Calculated properties

low-density a-InGaZnO₄ (ρ = 5.24 g/cm³), O atom (bonded to 2 In and 1 Ga; 3.99 Å from the defect) at interstitial H (charge -1; as H on metal; nearest metals In at 1.8 Å, Zn at 2.7 Å, Zn at 2.7 Å, Ga at 2.9 Å and Ga at 3.3 Å) by DFT-r2SCAN (remark: such values missed their lab check; a learned potential made the glass; usually not the lowest form at this charge) → oxygen-17 quadrupolar coupling C_Q 4.09 MHz, η (EFG) 0.25
a-In–Ga–Zn–O with cation ratio In:Ga:Zn = 1:1:2, O atom (bonded to 2 In and 1 Zn at 1.95 to 2.18 Å), defect-free quenched configuration #5 by LAK on r2SCAN geometries (remark: such values missed their lab check; a learned potential made the glass) → oxygen-17 quadrupolar coupling C_Q 4.37 MHz
a-In–Ga–Zn–O with cation ratio In:Ga:Zn = 1:3:2, O atom (bonded to 1 In, 2 Ga and 1 Zn at 1.93 to 2.21 Å), defect-free quenched configuration #3 by DFT-r2SCAN (remark: such values missed their lab check; a learned potential made the glass; the sign means little, as η is near 1) → oxygen-17 quadrupolar coupling C_Q -2.70 MHz, η (EFG) 0.95